Calculated properties

Q: What does GGA-PBEsol give for orthorhombic BeSiN2 (Pna21) (-1.6% uniaxial strain along [010])?
A: The lowest optical phonon at the zone centre (negative if imaginary) is 288.6 cm⁻¹, the mean electronic relative permittivity is 4.599 and the long-wavelength refractive index (mean over directions) is 2.144.

Task: estimate the GGA-PBEsol result for LiFeC2O6 (R-3) (remark: not the ground state).
Answer: lowest optical phonon at the zone centre (negative if imaginary) 183.9 cm⁻¹

Task: estimate the GGA-PBEsol result for TaIrCoZn (F-43m).
Answer: lowest optical phonon at the zone centre (negative if imaginary) 167.7 cm⁻¹

Q: What does GGA-PBEsol give for In2BiTe (No. 166)?
A: The lowest optical phonon at the zone centre (negative if imaginary) is 69.43 cm⁻¹.

Q: What does MACE-MPA-0 (machine-learned potential) give for ZrNiSi2 (No. 63)?
A: The lowest optical phonon at the zone centre (negative if imaginary) is 85.12 cm⁻¹.

Task: estimate the vdW-DF3-opt2 result for SrTiH4 (No. 166).
Answer: lowest optical phonon at the zone centre (negative if imaginary) 124.7 cm⁻¹

Q: What does MACE-MPA-0 (machine-learned potential) give for Mg2SnSe4 (Fd-3m)?
A: The lowest optical phonon at the zone centre (negative if imaginary) is 51.08 cm⁻¹.

Task: estimate the PET-OMAD-S (machine-learned potential) result for Sc2Hf6AsP3 (Amm2).
Answer: lowest optical phonon at the zone centre (negative if imaginary) 27.28 cm⁻¹

Task: estimate the PET-OMat-S (machine-learned potential) result for BaCoBi2 (Cmcm).
Answer: lowest optical phonon at the zone centre (negative if imaginary) 23.40 cm⁻¹

Task: estimate the GGA-PBEsol result for half-Heusler YNiBi (No. 216) ((001) in-plane biaxial strain of +2%).
Answer: lowest optical phonon at the zone centre (negative if imaginary) 137.3 cm⁻¹

Q: What does PET-MAD-S 1.6+D3(BJ) (machine-learned potential) give for HgZnSSe (No. 160) (+3% (0001) biaxial strain, out-of-plane dimension fixed)?
A: The lowest optical phonon at the zone centre (negative if imaginary) is 36.25 cm⁻¹.

Task: estimate the PET-MAD-S 1.6+D3(BJ) (machine-learned potential) result for Na2PdCl6 (No. 148).
Answer: lowest optical phonon at the zone centre (negative if imaginary) 47.53 cm⁻¹

Task: estimate the MACE-MPA-0 (machine-learned potential) result for Sc5Ga2C3 (No. 166).
Answer: lowest optical phonon at the zone centre (negative if imaginary) 60.41 cm⁻¹

Q: What does WC give for Sn3SeTe2 (No. 139) (using the Pb3SeTe2 cell parameters)?
A: The lowest optical phonon at the zone centre (negative if imaginary) is -67.16 cm⁻¹.

Task: estimate the PET-OMat-S (machine-learned potential) result for Ba2SrRhSe6 (Fm-3m).
Answer: lowest optical phonon at the zone centre (negative if imaginary) -48.70 cm⁻¹

Task: estimate the GGA-PBEsol result for Ag2CdSTe (No. 156).
Answer: lowest optical phonon at the zone centre (negative if imaginary) 35.49 cm⁻¹

Q: What does GGA-PBEsol give for MnIr2Zn (No. 123) (remark: not the ground state)?
A: The lowest optical phonon at the zone centre (negative if imaginary) is 103.2 cm⁻¹.

Task: estimate the PET-OMat-S (machine-learned potential) result for Cu2NiSn3 (No. 65).
Answer: lowest optical phonon at the zone centre (negative if imaginary) 58.18 cm⁻¹

Q: What does HSE give for LaHgPb (No. 186)?
A: The lowest optical phonon at the zone centre (negative if imaginary) is -28.60 cm⁻¹.

Q: What does HSE give for Sr2Ni3 (No. 164)?
A: The lowest optical phonon at the zone centre (negative if imaginary) is 47.69 cm⁻¹.

Task: estimate the PET-MAD-S 1.6+D3(BJ) (machine-learned potential) result for AgCoO2 (R-3m).
Answer: lowest optical phonon at the zone centre (negative if imaginary) -27.25 cm⁻¹

Q: What does SevenNet-l3i5+D3(BJ) (machine-learned potential) give for LaCuF6 (No. 166)?
A: The lowest optical phonon at the zone centre (negative if imaginary) is -71.47 cm⁻¹.

Q: What does GGA-PBEsol give for Rb2GeSb2 (No. 72)?
A: The lowest optical phonon at the zone centre (negative if imaginary) is 38.75 cm⁻¹.

Task: estimate the HSE result for CsGeBiI6 (No. 149).
Answer: lowest optical phonon at the zone centre (negative if imaginary) 15.68 cm⁻¹

Task: estimate the SevenNet-l3i5 (machine-learned potential) result for Sc2SbO2 (I4/mmm).
Answer: lowest optical phonon at the zone centre (negative if imaginary) -52.89 cm⁻¹

Task: estimate the rVV10 result for C18H10O2 (No. 14).
Answer: lowest optical phonon at the zone centre (negative if imaginary) 26.40 cm⁻¹

Task: estimate the BLYP result for AgTlO2 (No. 166).
Answer: lowest optical phonon at the zone centre (negative if imaginary) 65.86 cm⁻¹

Q: What does SevenNet-l3i5 (machine-learned potential) give for NbMo2Mn6Si3 (No. 12)?
A: The lowest optical phonon at the zone centre (negative if imaginary) is 61.06 cm⁻¹.

Task: estimate the PET-OMat-S (machine-learned potential) result for Fe3Co2PdNi6 (Pm).
Answer: lowest optical phonon at the zone centre (negative if imaginary) 102.1 cm⁻¹

Task: estimate the rVV10 result for C6H7BrO3 (P1).
Answer: lowest optical phonon at the zone centre (negative if imaginary) 71.98 cm⁻¹

Task: estimate the r²SCAN result for SrCd2As2 (No. 164) (+1.6% axial strain in the [0001] direction).
Answer: lowest optical phonon at the zone centre (negative if imaginary) 60.39 cm⁻¹

Q: What does MACE-MPA-0+D3(BJ) (machine-learned potential) give for P2OS2 (No. 12)?
A: The lowest optical phonon at the zone centre (negative if imaginary) is -443.5 cm⁻¹.